compound & space group & method & result \\
\hline
RbAlSbH & No. 156 & PBEsol & Voigt–Reuss–Hill shear modulus 17.14 GPa; modulus of elasticity (Hill average) 42.50 GPa; single-crystal elastic constant C11 71.53 GPa; single-crystal elastic constant C12 22.12 GPa; single-crystal elastic constant C13 13.24 GPa \\
LuIn2GaO6 & P-6m2 & PET-OMat-S (machine-learned potential) & Voigt–Reuss–Hill shear modulus 55.77 GPa; modulus of elasticity (Hill average) 149.0 GPa; single-crystal elastic constant C11 235.2 GPa; single-crystal elastic constant C12 151.3 GPa; single-crystal elastic constant C13 94.52 GPa; single-crystal elastic constant C33 219.4 GPa \\